Calculated properties

(V_N + F) near the interface of polar-oriented Al0.25Ga0.75N with overlying Si3N4, interface 1, a-Si3N4 on the metal face of Al0.25Ga0.75N(0001), 1.2 Å into the Si3N4
functional: r2SCAN
remark: one site in one model; not checked against measurements
F binding energy (positive if bound) relative to interstitial F 4.7 Å into amorphous Si3N4, Fermi level at the VBM of Al0.25Ga0.75N: 4.04 eV
EB for F relative to F_i 4.7 Å into a-Si3N4 (EF at Al0.25Ga0.75N midgap, EB > 0 bound): 1.97 eV
binding energy of F referenced to interstitial F (4.7 Å into the amorphous Si3N4), Fermi energy at the CBM of Al0.25Ga0.75N, positive = bound: 0.16 eV